Computed values

PBEsol ΔSCF on r2SCAN+rVV10 geometries gives a surface Hf atom (bonded to 6 O, and to Cl of the adsorbate; 3.1 Å below the adsorbate-free surface's top heavy atom) beside intact adsorbed InCl3 on amorphous HfO<sub>2</sub> with 6.7 OH groups/nm² (adsorbed at a surface density of 0.84 × 10¹⁴ per cm²) (remark: its lab check passed, but had no case like this; one small patch, and a learned potential made the glass; its calibration, in a metal, may not carry over; less sure for a transition metal in a compound) a Hf 4f7/2 core-level binding energy (CLBE, from the surface's pre-adsorption vacuum level, aligned to one measured peak) of 20.78 eV.